## Li2La4Pd3Pt3 in I4/mmm
optB88-vdW results
density of states within about 0.4 eV of the Fermi energy: 0.412 states/eV per atom

## Y3LuGa3B in Cm
GGA-PBEsol results
density of states within about 0.4 eV of the Fermi energy: 0.776 states/eV per atom
G_H: 49.27 GPa
VRH-averaged elastic modulus E: 122.5 GPa
maximum phonon frequency at Γ (simulation cell): 385.6 cm-1
polycrystalline Poisson's ratio ν (Hill average): 0.243
speed of sound (longitudinal, polycrystalline): 4.707 km/s

## La2Zn2GeSn in Amm2
TM results
density of states within about 0.4 eV of the Fermi energy: 0.619 states/eV per atom

## LaO in Fm-3m
HSEsol results
remark: doubtful
density of states within about 0.4 eV of the Fermi energy: 0.314 states/eV per atom

## La₃Ni₂Au₂ in C2/m, No. 12
OFR2 results
density of states within about 0.4 eV of the Fermi energy: 0.743 states/eV per atom

## TiRu₂RhAl₂ in P2/m, No. 10
HISS results
density of states within about 0.4 eV of the Fermi energy: 0.234 states/eV per atom

## Ag₁₀InSn in C2/m, No. 12, (001) biaxial strain, ε = +1.5%
HSE06 hybrid DFT results
remark: doubtful
density of states within about 0.4 eV of the Fermi energy: 0.227 states/eV per atom
strain energy per atom: 1.393 meV per atom

## Y₂GaP in C2/m, No. 12
r2SCAN meta-GGA results
density of states within about 0.4 eV of the Fermi energy: 0.451 states/eV per atom
maximum phonon frequency at Γ (simulation cell): 303.6 cm-1

## Ti₆Co₄CuAg in I4/mmm, No. 139
optPBE-vdW results
density of states within about 0.4 eV of the Fermi energy: 1.188 states/eV per atom
spin polarization near the Fermi level: 16.65 %
largest local spin magnetic moment μ_spin: 0.718 μ_B
energy of mixing ΔE_mix (reference states: Ti₃Co₂Cu and Ti₃Co₂Ag, both in space group P4/mmm): 16.26 meV per atom

## CrCo₃Ni in Cm, No. 8
r2SCAN meta-GGA results
remark: doubtful
density of states within about 0.4 eV of the Fermi energy: 0.973 states/eV per atom
spin polarization near the Fermi level: -51.97 %
maximum phonon frequency at Γ (simulation cell): 274.9 cm-1
largest local spin magnetic moment μ_spin: 2.586 μ_B
energy of mixing ΔE_mix (reference states: CrCo₄ and CrNi₄, both in space group I4/m): -14.45 meV per atom

## ordered Ga₀.₂₅Al₁.₇₅NAs in R3m, No. 160, lattice fixed to that of GaAl₇N₄P₄
SOGGA11 results
density of states within about 0.4 eV of the Fermi energy: 0.130 states/eV per atom

## Ta₂NbSi in Ama2, No. 40
AM05 results
density of states within about 0.4 eV of the Fermi energy: 0.965 states/eV per atom

## Ti3InO in Pm-3m
DFT-LDA results
density of states within about 0.4 eV of the Fermi energy: 1.305 states/eV per atom
largest local spin magnetic moment μ_spin: 0.000 μ_B

## Hg₃Ga₃Sb₂AsTe₃ in Cm, No. 8
rev-vdW-DF2 results
density of states within about 0.4 eV of the Fermi energy: 0.081 states/eV per atom

## Sc3Zr3Ru3CuPt2 in Imm2
N12 results
density of states within about 0.4 eV of the Fermi energy: 0.607 states/eV per atom
energy of mixing ΔE_mix (reference states: ScZrRuPt and ScZrRuCu, both in space group F4̄3m): -13.31 meV per atom

## SrMoO3 in C2/m
TPSS results
density of states within about 0.4 eV of the Fermi energy: 0.380 states/eV per atom